Calculated properties

ordered Mg0.5Zn0.5Te (P-4m2) by DD-r2SCANH => calculated smallest direct gap 2.847 eV
Al6Si5 (R-3c), same cell size and shape as Al6Ge5 by r²SCAN (remark: doubtful: two programs disagree under PBEsol) => calculated smallest direct gap 0.945 eV
Zn2MgS2Se (P3m1) by HSE06 => calculated smallest direct gap 2.849 eV, directionally averaged hole effective mass (harmonic mean) 0.414 mₑ
KCuF2 (I-42d) by HSE12+SOC => calculated smallest direct gap 2.647 eV, directionally averaged hole effective mass (harmonic mean) 6.663 mₑ
Pt2HfSSe5 (P3m1) by LDA (remark: doubtful: the gap is so narrow that the bands may be crossed or inverted) => calculated smallest direct gap 0.698 eV
CuNa4KO2Se (P4/mmm), +1.5% strain applied along the [001] axis by HSE06 => calculated smallest direct gap 2.844 eV
Ca2H2O2ClBr (P3m1) by DSH => calculated smallest direct gap 7.397 eV
ordered Mg0.25Zn0.75Se0.5Te0.5 (P3m1), same cell size and shape as CdZn3Se2Te2 by LDA => calculated smallest direct gap 0.305 eV
HgBaRbAs (F-43m) by LDA => calculated smallest direct gap 0.919 eV
scandium sesquiselenide (P21/m) by HSE06 => calculated smallest direct gap 1.868 eV [experiment: Sc2Se3 (Fddd): band gap 2.13 eV]
Al2GaP2Sb (I-4m2), under 3 GPa pressure by r²SCAN => calculated smallest direct gap 1.314 eV
Pb3BaS4 (Cmmm), +1.6% strain applied along the [010] axis by DSH => calculated smallest direct gap 1.508 eV